Calculations on TiMnB4 (P6/mmm) with r2SCAN meta-GGA (remark: the magnetic order is undecided) yield a net magnetic moment of 0.47 μB per atom.
With r2SCAN meta-GGA, we obtain for HfPd2 (I4/mmm) a net magnetic moment of 0.00 μB per atom.
With r2SCAN meta-GGA, we obtain for MoFe2Co2Be18 (Fd-3m) a net magnetic moment of 0.00 μB per atom.
With r2SCAN meta-GGA, we obtain for KCu2ZnH5 (I4/mcm) a net magnetic moment of 0.00 μB per atom.
Calculations on Zr3Cu4Si4 (Immm) with DFT (PBE) yield a net magnetic moment of 0.00 μB per atom.
Calculations on TaV3B6C2 (P6/mmm) with r2SCAN meta-GGA yield a net magnetic moment of 0.08 μB per atom.
With DFT (PBE), we obtain for Gd3GaS6 (Cmc21) a net magnetic moment of 0.00 μB per atom.
With DFT (PBE), we obtain for Ni4Al4SnGe (P3m1) a net magnetic moment of 0.00 μB per atom.
Calculations on YbCoC2 (Amm2) with r2SCAN meta-GGA yield a net magnetic moment of 0.23 μB per atom.
Calculations on Li2CaGeO4 (I-42m) with DFT (PBE) yield a net magnetic moment of 0.00 μB per atom.
With r2SCAN+rVV10, we obtain for PbSnO2 (P4/nmm) a net magnetic moment of 0.00 μB per atom.
Calculations on α-quartz SiO2 (P3121) with r2SCAN meta-GGA yield a net magnetic moment of 0.00 μB per atom.
Calculations on Sc4Be3Ge4 (P-6m2) with r2SCAN meta-GGA yield a net magnetic moment of 0.00 μB per atom.
Calculations on SrHfSiO5 (C2/c) with r2SCAN meta-GGA yield a net magnetic moment of 0.00 μB per atom.
With r2SCAN meta-GGA, we obtain for PrYS3 (R32) (remark: 4f moments left out) a net magnetic moment of 0.00 μB per atom.
With r2SCAN+D3, we obtain for YAl3C3 (P63/mmc) a net magnetic moment of 0.00 μB per atom.